Calculated properties

Compound & Space group & Case & Method & Remark & Result \\
\hline
Al$_{2}$Au$_{2}$Sc$_{3}$Zn$_{2}$ & #8 & - & BLYP & - & DOS within ~0.4 eV of E$_{F}$ 0.633 states/eV per atom \\
Au$_{8}$Sn & #139 & - & DFT (PBEsol) & doubtful & DOS within ~0.2 eV of E$_{F}$ 0.317 states/eV per atom \\
(100)-oriented Mg$_{5}$Zn$_{4}$ surface & #139 & thickness t = 8.7 Å & BEEF-vdW & doubtful & DOS within ~0.2 eV of E$_{F}$ 0.480 states/eV per atom \\
(001)-oriented GeNbPt surface & #62 & thickness t = 11.2 Å & PET-OMat-S (machine-learned potential) & - & specific surface energy 1.74 J/m2 \\
MgScSe$_{2}$ & #160 & phosphorus-on-selenium substitution (site 1 of 2), sublattice concentration 1/14 & HSE06 hybrid DFT & - & energy of substitution 0.48 eV \\
TaSn2SSe5 & Cm & neutral F interstitial, 27-atom cell & rVV10 & - & DOS within ~0.4 eV of E$_{F}$ 0.270 states/eV per atom \\
Cd4Zn3S6Se & R3m & neutral Cd vacancy (site 2 of 4), 42-atom cell, from the pure elements & DFT (PBEsol) & - & E$_{form}$ 3.65 eV \\
ScRh4Ga3 & Pmmm & neutral Sc-on-Rh antisite (next to 6 Ga, 6 Rh and 2 Sc), 32-atom cell, from the pure elements & DFT (PBEsol) & - & E$_{form}$ 1.39 eV \\
wurtzite AlN & P63mc & Nb substituting for Al, 1 in 24 & r2SCAN meta-GGA & - & total spin magnetic moment of the cell 2 μ_B \\
InS$_{2}$Sb$_{3}$Te$_{4}$ & #6 & - & HSE06+D3 & - & mean S–neighbor distance (3 nearest neighbors) 2.640 Å \\
C$_{3}$SbTi$_{4}$ & #194 & nitrogen-on-carbon substitution (site 2 of 2), doped with 16.7% nitrogen & TASK & - & DOS within ~0.4 eV of E$_{F}$ 0.427 states/eV per atom \\
BeMgTe$_{3}$Zn & #156 & - & DFT (PBEsol) & - & volume 27.6 Å^3/atom \\
CHf$_{2}$Zn & #194 & boron-on-carbon substitution, sublattice concentration 1/8 & vdW-DF-cx & - & DOS within ~0.4 eV of E$_{F}$ 0.625 states/eV per atom \\
(110)-oriented CuSr$_{2}$ surface & #139 & thickness t = 8.0 Å & DFT (PBEsol) & - & DOS within ~0.2 eV of E$_{F}$ 1.053 states/eV per atom \\
(110)-oriented In$_{4}$PtSr surface & #63 & thickness t = 4.4 Å & r2SCAN meta-GGA & - & specific surface energy 0.81 J/m2 \\
Ta2WMo6 & - & (100) film, about 12 Å thick (on the ordered crystal's own axes), with Ti for the outermost Mo & r2SCAN meta-GGA & - & DOS within ~0.2 eV of E$_{F}$ 0.704 states/eV per atom \\